First-principles data

* MgFeCrO4 (space group P4122, #91), 300 K: r2SCAN+U median mean free path of heat-carrying phonons 160 nm, median group speed of heat-conducting phonon modes 4.4 km/s, median lifetime of heat-carrying phonons 32 ps